DFT results

Formula & Symmetry & Method & Calculated bandgap [eV] \\
\hline
trigonal indium titanium oxide (InTiO$_3$) & P-31m & HSE06 & 3.3 \\
BiBr2F & Immm & HSE06 & 3.5 \\
rhombohedral rubidium potassium cadmium phosphide (Rb$_2$K$_2$CdP$_2$) & R-3m & HSE06 & 1.4 \\
NaCaTi2VSiO10 & P1 & r2SCANh & 4.2 \\